First-principles data

Formula, System, Method, θ_max(F–Nb–F) [deg]
gaseous NbEtF4⁻, "doublet, anion of: ethyltetrafluoroniobium", ωB97X-D3(BJ), 178
gaseous NbF5(CO)⁻, "doublet, anion of: carbonylpentafluoroniobium", ωB97X-D3(BJ), 175